DFT results

formula & symmetry & method & result \\
\hline
monoclinic Sc8PtCu2 & C2/m & r2SCAN & formation energy -0.38 eV per atom \\
monoclinic CaBi2RuO8 & P2/m & r2SCAN & nearest neighbours (Ru–O) 1.95 Å; nearest neighbours (Bi–O) 2.13 Å; nearest neighbours (Ca–O) 2.23 Å \\